When Cd2 Mg2 S1 Te3 (Cm, No. 8) is calculated with DFT-r2SCAN, the formation energy is -0.9 eV per atom.